Calculated properties

Compound & Space group & Theory & Rigidity modulus [GPa] & Young's modulus [GPa] & Poisson's coefficient ν & Density [g cm⁻³] & Bulk modulus of elasticity [GPa] & Elastic anisotropy index Aᵁ & measured \\
\hline
Sc5P4Se & I4/m & r2SCAN & 71.3 & 173 & 0.21 & 3.72 & 101 & 0.28 & - \\
Sc6Zn5In & Immm & r2SCAN & 48.0 & 120 & 0.25 & 5.14 & 80.4 & 1.6 & - \\
HfZr$_{2}$NiRh$_{2}$In$_{3}$ & Amm2, #38 & r2SCAN & 60.0 & 158 & 0.32 & 9.80 & 145 & 0.43 & - \\
intermetallic Au$_{2}$Ga & Cmc2$_{1}$, #36 & r2SCAN & 28.5 & 79.2 & 0.39 & 14.9 & 117 & 0.82 & - \\
intermetallic Zr$_{4}$CoAg & P4/mmm, #123 & r2SCAN & 52.5 & 136 & 0.30 & 7.36 & 111 & 0.55 & - \\
intermetallic Ba$_{2}$Ag$_{6}$InAl & C2/m, #12 & r2SCAN & 17.1 & 46.0 & 0.34 & 6.70 & 48.6 & 2.2 & - \\
intermetallic Cu$_{2}$Au$_{3}$Zn$_{3}$ & P-62m, #189 & r2SCAN & 41.1 & 111 & 0.36 & 12.4 & 128 & 0.33 & - \\
Ti3Co4Al & P4/mmm & r2SCAN & 101 & 254 & 0.25 & 6.56 & 169 & 0.05 & - \\
intermetallic La$_{5}$RuAg$_{4}$ & P4/mmm, #123 & r2SCAN & 11.8 & 33.2 & 0.40 & 7.66 & 57.0 & 0.57 & - \\
BaCu2Se2 & I4/mmm & r2SCAN & 22.3 & 59.8 & 0.34 & 6.52 & 61.7 & 1.1 & - \\
bismuth indium sulfide BiIn$_{3}$S$_{6}$ & P2$_{1}$/m, #11 & r2SCAN+rVV10 & 21.6 & 54.9 & 0.27 & 5.37 & 31.9 & 1.6 & - \\
chromium nickel boride CrNiB$_{3}$ & Cmcm, #63 & r2SCAN & 166 & 410 & 0.23 & 6.08 & 253 & 0.17 & - \\
hafnium zirconium platinum antimonide HfZr$_{2}$Pt$_{4}$Sb$_{4}$ & I-42m, #121 & r2SCAN & 53.2 & 140 & 0.31 & 10.6 & 125 & 0.15 & - \\
RbK3Na2As2 & P3m1 & r2SCAN+rVV10 & 11.3 & 28.1 & 0.24 & 2.54 & 17.8 & 0.11 & - \\
alpha-K$_{2}$Hg$_{3}$Sn$_{2}$S$_{8}$ & - & r2SCAN+rVV10 & 10.8 & 27.8 & 0.28 & 4.80 & 20.7 & 0.27 & density 4.816 g/cm³ (α, orthorhombic, X-ray density) \\
calcium nickel scandium oxide CaNiSc$_{4}$O$_{8}$ & R3m, #160 & r2SCAN+U & 49.7 & 135 & 0.35 & 3.85 & 153 & 0.94 & - \\
Co$_{10}$Ge$_{3}$O$_{16}$ & R-3m, #166 & r2SCAN+U & 78.6 & 206 & 0.31 & 5.94 & 182 & 0.04 & - \\
yttrium magnesium copper germanide YMgCu$_{2}$Ge$_{2}$ & P-3m1, #164 & r2SCAN & 57.9 & 144 & 0.24 & 6.23 & 89.4 & 0.62 & - \\
intermetallic BaHfBi$_{2}$ & R-3m, #166 & r2SCAN+rVV10 & 27.8 & 70.5 & 0.27 & 9.05 & 50.5 & 2.2 & - \\
intermetallic PdAl$_{2}$ & Fm-3m, #225 & r2SCAN & 37.8 & 103 & 0.36 & 5.18 & 121 & 0.09 & - \\
intermetallic Ta$_{2}$Ni$_{7}$ & C2/m, #12 & r2SCAN & 96.8 & 257 & 0.33 & 12.1 & 250 & 1.9 & - \\
Sc$_{8}$C$_{3}$ON$_{3}$ & R-3m, #166 & r2SCAN & 115 & 282 & 0.23 & 3.95 & 171 & 0.03 & - \\
Y$_{2}$Al$_{2}$Ge$_{2}$C & I4/mmm, #139 & r2SCAN & 68.6 & 166 & 0.21 & 5.10 & 95.2 & 0.48 & - \\
intermetallic PdCu$_{7}$ & Fm-3m, #225 & r2SCAN & 61.1 & 163 & 0.34 & 9.57 & 166 & 1.4 & - \\